At the r2SCAN+rVV10 level, the band of the Hf-O stretch of O bonded to two Hf (one mode per cell) at the reacting site after the step O-H* + O-HfCl3* → (O)2HfCl2* + HCl (earlier: HfCl4 binds at O-H and loses Cl as HCl) on hydroxylated m-HfO₂(-111) with 2.3 terminal and 2.3 bridging OH groups per nm² (simulation cell of 1.3 nm²) (remark: the product may have lower forms) shows an average bond length for the stretching mode of 2.028 Å and an axial component of the bond's Cartesian interatomic force constant of 11.0 eV/Å². At the DFT-PBEsol level, the band of the O-H stretch of hydrogen-bonded OH bonded to Ga and In (one mode per cell) at the reacting site before the step O-ZrCl3* + H2O → O-ZrCl2(OH)* + HCl (earlier: ZrCl4 binds at O-H and loses Cl as HCl) on a-InGaZnO₄ surface at a coverage of 6.9 OH/nm² (simulation cell of 1.2 nm²) (remark: one small patch, and a learned potential made the glass; other bonds also changed, which the equation doesn't show) shows an average bond length for the stretching mode of 1.002 Å. According to DFT-PBEsol, the band of the O-H stretch of OH bonded to Si (one mode per cell) at the reacting site after the step Hf-O-H* + ZrCl4 → Hf-O-ZrCl3* + HCl (earlier: HfCl4 binds at O-H and loses Cl as HCl, then H2O replaces the grafted group's Cl with OH, releasing HCl (three times)) on α-cristobalite SiO₂(101) with a single-silanol density of 4.9 nm⁻² (simulation cell of 1.6 nm²) (remark: the product may have lower forms) has an average bond length for the stretching mode of 0.975 Å. According to r2SCAN+rVV10, the band of the Hf-Cl stretch of Cl bonded to Hf (mixed with the motion of the slab's own bonds; 2 modes per cell) at the reacting site after the step O-H* + HfCl4 → O-HfCl3* + HCl on fully OH-passivated Si(111) (one group on each first-layer atom) (simulation cell of 1.2 nm²) (remark: an idealized termination; the product may have lower forms) has an average bond length for the stretching mode of 2.361 Å and an axial component of the bond's Cartesian interatomic force constant of 11.4 eV/Å².